| Formula | System | Theory | Restoring force on SiH2 at 8.46 fs [eV/Å] | Restoring force on SiH2 at 18.2 fs [eV/Å] | Restoring force on SiH2 at 29.19 fs [eV/Å] | Restoring force on SiH2 at 47.46 fs [eV/Å] | Restoring force on SiH2 at 83.46 fs [eV/Å] | Restoring force on SiH2 at 141.5 fs [eV/Å] |
|---|---|---|---|---|---|---|---|---|
| H-passivated Si(100)-2×1 (one H on every dimer atom) after an uptake of 1.7 HCl/nm² | recoil ejection of SiH2 from the surface, single trajectory, recoil energy 6.457 eV, whole SiH2 group kicked along the outward surface normal, 2 Si–Si bonds to the surface, group's Si atom 1.82 Å below the topmost atom, 1.18 nm² cell, 0 K | r2SCAN molecular dynamics | 3.02 | 3.57 | 3.25 | 2.33 | 0.51 | 0.09 |